Calculated properties

Si-O bond cleavage in SiF3-OB(OH)2 (a borosilicate glass cluster model) by HF with H3O⁺ in aqueous solution, 1 M pre-complexed etchant, +3 explicit H2O, associative route; PBE0-D3(BJ)/SMD//B3LYP-D4 (remark: this method missed its lab check); Gibbs energy barrier at 25 °C (largest rise from the reactants or any minimum reached first): 50.7 kJ/mol; log10 of the Eyring rate per bond in s⁻¹ (25 °C, 1 mol/L of preassociated etchant): 3.9
the aqueous cleavage of the Si-O bond of Si(OSiH3)(OH)F-OSiH3 (a cluster model of SiO2) by HF2⁻, 3 further explicit waters, etchant at 1 mol/L, associative path; r2SCAN-D4/SMD//B3LYP-D4 (remark: this method missed its lab check); Gibbs energy barrier at 25 °C (largest rise from the reactants or any minimum reached first): 37.1 kJ/mol; log10 of the Eyring rate per bond in s⁻¹ (25 °C, 1 mol/L of etchant): 6.3
Si–N bond cleavage by aqueous OH⁻ in the silicon nitride cluster model Si(NH2)3-NHSiH3, 3 added explicit waters, c(etchant) = 1 mol/L, along the associative path; r2SCAN-D4/SMD//B3LYP-D4 (remark: this method missed its lab check; ωB97M-V's Si-N barriers are far below those from measured etch rates); Gibbs energy barrier at 25 °C (largest rise from the reactants or any minimum reached first): 61.2 kJ/mol; log10 of the Eyring rate per bond in s⁻¹ (25 °C, 1 mol/L of etchant): 2.1
H2PO4⁻-assisted hydrolysis of the Si–O bond in Si(OH)F2-OSiH3 (SiO2 cluster model) in aqueous solution, 3 added explicit waters, c(etchant) = 1 mol/L, associative path instead of the lowest path located; ωB97M-V/SMD//B3LYP-D4 (remark: this method missed its lab check); Gibbs energy barrier at 25 °C (largest rise from the reactants or any minimum reached first): 37.8 kJ/mol